DFT results

A (0001)-oriented surface of magnesium iron germanide (MgFe6Ge4) (R-3m, no. 166) (6.5-Å-thick slab) was studied in r2SCAN, where its WF equals 4.90 eV.

The (110) surface of V4Cr5 (I4/mmm) (6.1 Å film) was studied in LDA, where its WF equals 5.15 eV.

Within PBEsol, a (100)-oriented film of Sr-Zn-Al compound SrZn2Al2 (around 8 Å in thickness, indices relative to the ordered structure's axes) is found to have a WF of 3.71 eV.

A (100)-oriented surface of Pt-Al compound Pt5Al (C2/m, no. 12) (17.2-Å-thick slab) was studied in r2SCAN, where its WF equals 5.35 eV.

A (100)-oriented surface of calcium palladium nitride (Ca4Pd2N) (I4/mmm, no. 139) (11.7-Å-thick slab) was studied in HSE06, where its WF equals 2.66 eV.

The (11-20) surface of V2RhC (R3m) (7.1 Å film) was studied in r2SCAN, where its WF equals 3.99 eV.

Within HISS, the (101) surface of Nb3B2 (P4/mbm) (4.3 Å film) is found to have a WF of 3.69 eV. Measurements on Nb3B2 (P4/mbm) find a work function of 3.3 eV (thermionic emission).

Within PBEsol, the (110) surface of Ir2NiGe4 (C2/m) (10.1 Å film) is found to have a WF of 4.76 eV.

A (010)-oriented surface of Au-Al compound AuAl (Pnma, no. 62) (7.0-Å-thick slab) was studied in PBEsol, where its WF equals 4.33 eV.

Within LDA, a (001)-oriented surface of nickel gold silicide (Ni4Au2Si7) (C2/m, no. 12) (22.4-Å-thick slab) is found to have a WF of 4.90 eV.

A (010)-oriented film of indium palladium antimonide (InPd4Sb3) (≈11-Å-thick layer with the outermost Sb substituted by P, indices in the ordered crystal's lattice basis) was studied in r2SCAN, where its WF equals 4.98 eV.

Within r2SCAN, a (10-10)-oriented surface of lanthanum aluminum antimonide (La6AlSb2) (P-62m, no. 189) (7.3-Å-thick slab) is found to have a WF of 2.62 eV.